{"compound": "tetragonal YPaO4", "space_group": "I41/amd", "system": "+1.5% (001) biaxial strain", "method": "PBEsol", "lowest optical phonon at the zone centre (negative if imaginary) [cm⁻¹]": 132.0, "mean electronic relative permittivity": 5.494, "long-wavelength refractive index (mean over directions)": 2.344, "birefringence (extraordinary less ordinary index)": 0.030}